Crystal	System	Method	Remark	Result
α-cristobalite SiO2(101) with single silanols (one OH per surface Si) at 4.9 per nm²	reaction O-Hf(NEtMe)3* + OH → O-Hf(NEtMe)2(NMeCHMe)* + H2O (hydrogen abstraction by a radical; following O-H* + Hf(NEtMe)4 → O-Hf(NEtMe)3* + HNEtMe; the grafted Hf is bonded to one O and one OH of the surface), surface cell area 1.63 nm²	r2SCAN+rVV10	not checked against measurements	reaction energy (from the separated reactants to the separated products) -1.32 eV
AlHF(ads) → AlF(ads) + H(ads) on the Ru(0001) surface	-	RPBE//rev-vdW-DF2	this method puts whole depositions too far uphill	reaction energy (each species adsorbed separately) -0.05 eV
dissociation of adsorbed Mo(CH3C(O)CHC(CH2)O) into Mo* and CH3C(O)CHC(CH2)O* on Mo(321)	-	RPBE//rev-vdW-DF2	this method puts whole depositions too far uphill	reaction energy (each species adsorbed separately) -0.13 eV
the reaction Al(N(CH3)2)2(Cp)* → Al(N(CH3)2)2* + (Cp)* on Al-terminated θ-CuAl2(001)	-	r2SCAN+rVV10//rev-vdW-DF2	this method puts whole depositions too far uphill	reaction energy (each species adsorbed separately) 0.06 eV
Al2O3 (amorphous)	reaction Al-O + HBr → Al-Br + H-O of one molecule with one Al-O bond, one scissile bond of 1.88 Å selected for a low-lying transition state, with 5 O around the target Al and 3 Al around the leaving O, whose other bonds are at 94° and 131° to it	r2SCAN on r2SCAN+rVV10 geometries	the same calculation in r2SCAN+rVV10 missed its lab check on reaction energies; a learned potential made the glass; other bonds change too; the search is unsure in glasses with a metal; the molecule falls apart with no barrier; the attacked bond doesn't fully break	reaction energy (from the free gas and the empty glass, negative if favourable) 0.34 eV
the reaction H2O* + I* → HI* + OH* on Ni/Si-terminated NiSi(111)	-	rev-vdW-DF2	not checked against measurements	reaction energy (each species adsorbed separately) 0.49 eV
dissociation of adsorbed CH2NCH into adsorbed CH2N and CH on the Si-terminated (112) surface of tetragonal WSi2	-	r2SCAN+rVV10//rev-vdW-DF2	not checked against measurements; the surface itself rearranges	reaction energy (each species adsorbed separately) -0.75 eV
amorphous HfO2 with 6.7 OH per nm²	reaction [C4H9S]* + HfCp2Cl2 → Cl* + [C4H9S]Hf(C5H5)2Cl (HfCp2Cl2 = dichlorobis(cyclopentadienyl)hafnium) at a full inhibitor layer of butanethiol (bound by BuSH + OH* → C4H9S* + H2O; 3.3 per nm²), 1.19 nm² cell	optB88-vdW//r2SCAN+rVV10	not checked against measurements; one patch of a glass that a learned potential made	reaction energy (from the separated reactants to the adsorbed products) -0.44 eV
bare Co(0001) surface	reaction H2 → H* + H*, 0.84 nm² surface unit cell	r2SCAN+rVV10	not checked against measurements	reaction energy (from the separated reactants to the adsorbed products) -1.28 eV
Ge(100)-(2×1), with one Cl on each dimer atom	etch step (*Ge)2GeCl2 → the surface without it + GeCl2(g) (GeCl2 leaving; once the site has reacted with 1 HCl), 1.28 nm² cell	RPBE//r2SCAN+rVV10	not checked against measurements; includes the strain of a crowded layer	reaction energy (to the adsorbed products, before desorption) 0.05 eV
Si(100)(2×1) with two F atoms per dimer (one on each Si)	etch step F2(g) → F (on a further Si and a further Si) + F (on the site's neighbour Si), with the surface's Si-Si parted (the first reaction of F2 near the Si-Si back bond of (*Si)2(*SiF)SiF; biaxially strained by +2%), 1.23 nm² supercell	HSE06-D3(BJ)//r2SCAN+rVV10	not checked against measurements	reaction energy (from the separated reactants to the product) -5.71 eV
breakdown of CC(O)CHC(C)O already adsorbed on rhodium (211) into CHC(C)O* and CCO*	-	r2SCAN+rVV10//rev-vdW-DF2	not checked against measurements; the slab's lower magnetic state isn't used	reaction energy (each species adsorbed separately) 0.20 eV
dissociation of adsorbed CH3O into adsorbed HCHO and adsorbed H on the Ru/Si-terminated (110) surface of CsCl-type RuSi	-	optB88-vdW//rev-vdW-DF2	not checked against measurements	reaction energy (each species adsorbed separately) 0.63 eV
bare Cu(111) surface	reaction Si2Cl6 → Si(SiCl3)Cl2* + Cl*, 0.88 nm² surface unit cell	r2SCAN+rVV10	not checked against measurements	reaction energy (from the separated reactants to the adsorbed products, with the surface annealed) -2.04 eV
reaction ScCl* → Sc* + Cl* on Al/Sc-terminated Al3Sc(111) precovered with 12.1 N per nm²	1.16 nm² surface supercell	r2SCAN+rVV10//rev-vdW-DF2	this method puts whole depositions too far uphill; the surface itself rearranges; the layer rearranges into a higher form than its reference, and a lower one may exist; the layer rearranges into a lower form than its reference; the layer has a lower arrangement that the search missed; may include a further rebuilding of the surface	reaction energy (each species adsorbed separately) 0.58 eV
reaction Hf(N(CH3)2)2(NH2)* + H* → Hf(N(CH3)2)(NH2)* + HN(CH3)2* on Hf/N-terminated HfN(100)	-	optB88-vdW//rev-vdW-DF2	this method puts whole depositions too far uphill; the program warned about an electronic state	reaction energy (each species adsorbed separately) 0.74 eV